At the an independent-particle absorption spectrum (r2SCAN+rVV10, shifted to HSE06's gap) level, AcCl3 in P63/m, hexagonal (gap: HSE06, wavelength: 589, thickness: 500) shows a reciprocal dispersive power of 44.6.

At the an independent-particle absorption spectrum (r2SCAN, shifted to HSE06's gap) level, zircon-type LuPO4 in I41/amd (gap: HSE06, wavelength: 589, thickness: 500) shows a reciprocal dispersive power of 75.4.

At the an independent-particle absorption spectrum (r2SCAN, shifted to HSE06's gap) level, AlHS2 in Cc, monoclinic (gap: HSE06, wavelength: 589, thickness: 500) shows a reciprocal dispersive power of 25.6.

According to an independent-particle absorption spectrum (r2SCAN+rVV10, shifted to HSE06's gap), delafossite ScCuO2 in R-3m, rhombohedral (gap: HSE06, wavelength: 589, thickness: 500) has a reciprocal dispersive power of 14.7.

At the an independent-particle absorption spectrum (r2SCAN+D3, shifted to HSE06's gap) level, NbLi2KS4 in I-42m, tetragonal (remark: on HSE06's gap) shows a reciprocal dispersive power of 8.9.

At the an independent-particle absorption spectrum (r2SCAN+rVV10, shifted to HSE06's gap) level, Ba2IrNbO6 in Fm-3m (gap: HSE06, wavelength: 589, thickness: 500) shows a reciprocal dispersive power of 13.2.

At the an independent-particle absorption spectrum (r2SCAN, shifted to HSE06's gap) level, Cd(HCO2)(OH) in Pmn21 (gap: HSE06, wavelength: 589, thickness: 500) shows a reciprocal dispersive power of 43.9.

According to an independent-particle absorption spectrum (r2SCAN+D4, shifted to HSE06's gap), W2O3Cl6 in Cmm2, orthorhombic (remark: on HSE06's gap) has a reciprocal dispersive power of 6.6.

At the r2SCAN with independent particles and HSE06's gap level, layered α-AlLiO2 shows a reciprocal dispersive power of 88.7.

According to an independent-particle absorption spectrum (r2SCAN, shifted to HSE06's gap), LiBrO3·H2O in P1, triclinic (gap: HSE06, wavelength: 589, thickness: 500) has a reciprocal dispersive power of 37.3.

At the an independent-particle absorption spectrum (r2SCAN+rVV10, shifted to G0W0's gap) level, WAl2O6 in P-31m, trigonal shows a reciprocal dispersive power of 21.8, a spread of the absorption onset energy E_onset between polarisations of 0.00 eV, a theoretical maximum solar cell efficiency for a film 500 nm thick of 0.0 %, an abs. coeff. (230 nm) of 83.50 per μm, a Δn at 230 nm of 1.280 and an index of refraction at 230 nm of 2.58.

At the an independent-particle absorption spectrum (r2SCAN, shifted to G0W0's gap) level, TiRbIO6 in P312, trigonal shows a reciprocal dispersive power of 36.2, a spread of the absorption onset energy E_onset between polarisations of 0.16 eV, a theoretical maximum solar cell efficiency for a film 500 nm thick of 0.0 %, an abs. coeff. (315 nm) of 0.00 per μm, a Δn at 315 nm of 0.178 and an index of refraction at 315 nm of 1.92.

At the an independent-particle absorption spectrum (r2SCAN, shifted to HSE06's gap) level, Ca2NH in R-3m, rhombohedral (gap: HSE06, wavelength: 589, thickness: 500) shows a reciprocal dispersive power of 10.9.

According to r2SCAN with independent particles and HSE06's gap, AcScO3 in Imma, orthorhombic has a reciprocal dispersive power of 43.7.

At the an independent-particle absorption spectrum (r2SCAN, shifted to HSE06's gap) level, GaInTeO6 in P312, trigonal (gap: HSE06, wavelength: 1064, thickness: 500) shows a reciprocal dispersive power of 22.0.